Calculations on Mn2Fe3Ge in No. 141 with r2SCAN + SOC yield a magnetocrystalline anisotropy K of -0.0048 MJ/m³ and a magnetocrystalline anisotropy energy of -0.0004 meV per magnetic atom. With r2SCAN + SOC, we obtain for Mn3Zn in P4/mmm a magnetocrystalline anisotropy K of -0.048 MJ/m³ and a magnetocrystalline anisotropy energy of -0.0058 meV per magnetic atom. With r2SCAN + SOC, we obtain for Sc2Co in No. 139 a magnetocrystalline anisotropy K of -0.14 MJ/m³ and a magnetocrystalline anisotropy energy of -0.049 meV per magnetic atom. Calculations on Ta2MnRh in P4/mmm with r2SCAN + SOC yield a magnetocrystalline anisotropy K of 1.07 MJ/m³, a magnetocrystalline anisotropy energy of 0.42 meV per magnetic atom, an anisotropy field of 5.6 T, a magnetic hardness parameter √(K/(μ₀M_s²)) of 2.40 and an upper bound on (BH)_max of 46 kJ/m³.